| Compound | Case | Theory | Remark | Result |
|---|---|---|---|---|
| gas-phase dissociative electron attachment e⁻ + Si(nPr)F2 → SiF2 + nPr⁻ | - | ωB97M-V//ωB97X-D3(BJ) | not checked against measurements | thermochemical threshold energy at 0 K 1.54 eV |
| bare a-InGaZnO4 | surface Ga atom (bonded to 3 O, and to N of the adsorbate; 1.9 Å below the adsorbate-free surface's top heavy atom) beside intact adsorbed Ta(NMe2)5, coverage 0.86 per nm² | HSE06 ΔSCF on r²SCAN+rVV10 geometries | its lab check passed, but had no case like this; one small patch, and a learned potential made the glass; partly dissociated, with a bond stretched by over 18%; its calibration, in a metal, may not carry over; at best metastable, as a reacted form is lower; a bond of the surface opens | core-level Ga 2p3/2 binding energy (from the vacuum level of the adsorbate-free surface, calibrated to one measured line) 1122.93 eV |